Calculated properties

1. ReSeTe, neutral vacant Se site (Va_Se) (site 1 of 2) in a sheet, 36-site supercell: HSE12s+SOC EA 4.16 eV
2. CsIBr2 [R-3m], (10-10) surface, 11.1 Å film: DFT-LDA EA 4.21 eV